First-principles data

CoAuAgSn2 [P3m1], (11-20) surface, 8.7 Å film | PBEsol+DMFT | max. long-lived d moment (PM state) 1.143 μB | instantaneous d-shell moment (maximum over sites) 1.649 μB | m*/m$_{band}$ 2.193
tetragonal Sc$_2$TiMnSi$_2$ [#115] | PBEsol+DMFT | max. long-lived d moment (PM state) 1.566 μB | instantaneous d-shell moment (maximum over sites) 2.514 μB
rhombohedral Pt$_3$Ni$_5$ [#160], Ag$_{\mathrm{Ni}}$ defect (site 3 of 5), with 20% silver | PBEsol+DMFT | max. long-lived d moment (PM state) 0.483 μB | instantaneous d-shell moment (maximum over sites) 1.056 μB
Cr$_2$GaC MAX phase [#194] | PBEsol+DMFT | max. long-lived d moment (PM state) 0.426 μB | instantaneous d-shell moment (maximum over sites) 1.980 μB